First-principles data

crystal & system & theory & remark & O 1s binding energy shift relative to the average inside the defect-free amorphous HfO₂ [eV] \\
\hline
amorphous HfO2 on amorphous SiO2 & O atom (bonded to 3 Hf at 1.99 to 2.14 Å; 2.2 Å from the defect's centre; 5.0 Å into the amorphous HfO2 from the other interface) at interstitial H (charge -1; 5.2 Å into the amorphous HfO2 from the interface) in a stack & HSE06 ΔSCF & atoms' shifts narrowly missed their lab check; one small model of the interface; includes a wider rearrangement of the stack & -0.40 \\